Calculated properties

formula  symmetry  case  method  remark  isotropic ⁶⁹Ga hyperfine coupling a [MHz]  axial ⁶⁹Ga hyperfine coupling b (A∥ = a + 2b) [MHz]
wurtzite gallium(III) nitride  -  Na_Ga center, charge 0, spin 1, about Cs symmetry, nucleus: Ga with 4 N at 1.87 to 1.98 Å, 3.96 Å from the atom with the most spin  r2SCAN on HSE06 geometries  the isotropic part lacks core polarization; in a test radical the isotropic part was over 25% off the all-electron value  -13.4  0.16
monoclinic indium gallium zinc oxide  P2/m, monoclinic  N_O center, Ga and Zn ordered in rows, charge +1, spin 1, on the O site with 2 Ga and 2 Zn at a mean 1.99 Å, about Cs symmetry, nucleus: Ga with 4 O at 1.87 to 2.19 Å and 1 N at 1.95 Å, 1.95 Å from the atom with the most spin  r2SCAN on HSE06 geometries  this charge is never the stable one; the isotropic part lacks core polarization; in a test radical the isotropic part was over 25% off the all-electron value  -92.8  1.26